Computed values

SnCa2PI3 [P4/mmm, #123] was studied in r2SCAN, where its energy of formation equals -1.22 eV per atom.
Within PBEsol, In2ScYN4 [P2/m, #10] (remark: doubtful: it includes the strain energy of another functional's geometry) is found to have an energy of formation of -0.87 eV per atom.